{"formula": "gaseous AuMe(N2)", "case": "name: (dinitrogen)(methyl)gold", "xc": "binary-encounter-Bethe (BEB) theory on G0W0 levels//ωB97X-D3(BJ)", "remark": "not checked against measurements", "Maxwell-averaged electron ionisation rate coefficient ⟨σv⟩ at T_e = 2 eV [m³/s]": 4.3e-16, "Maxwell-averaged electron ionisation rate coefficient ⟨σv⟩ at T_e = 3 eV [m³/s]": 3.2e-15, "Maxwell-averaged electron ionisation rate coefficient ⟨σv⟩ at T_e = 5 eV [m³/s]": 1.9e-14, "Maxwell-averaged electron ionisation rate coefficient ⟨σv⟩ at T_e = 10 eV [m³/s]": 9.5e-14}
{"formula": "amorphous Ga-Zn-O with Ga:Zn = 5:1", "case": "O atom (bonded to 3 Ga; 2.90 Å from the defect) at an O vacancy holding one H (charge +1; as H on metal; the missing O was bonded to 2 Ga and 1 Zn; nearest metals Ga at 1.8 Å, Ga at 2.2 Å, Zn at 2.4 Å, Ga at 2.9 Å and Ga at 3.1 Å)", "xc": "HSE06 on r2SCAN geometries", "remark": "such values missed their lab check; a learned potential made the glass", "oxygen-17 quadrupolar coupling C_Q [MHz]": 6.27}